Computed values

At the DFT-r2SCAN level, Ba2AuIn3Al4 (space group P-4m2) shows a reflectivity for light of wavelength 450 nm of 59 %, a reflectivity for light of wavelength 550 nm of 59 %, a reflectivity for light of wavelength 633 nm of 59 % and a reflectivity for light of wavelength 650 nm of 59 %.
According to DFT-r2SCAN, SrRuSn3 (space group I4mm) has a 4d-projected local density of states at the Fermi level per eV per strontium atom of 0.60, a 4d-projected local density of states at the Fermi level per eV per ruthenium atom of 1.16, a 5s-projected local density of states at the Fermi level per eV per tin atom of 0.093 and a 5p-projected local density of states at the Fermi level per eV per tin atom of 0.52.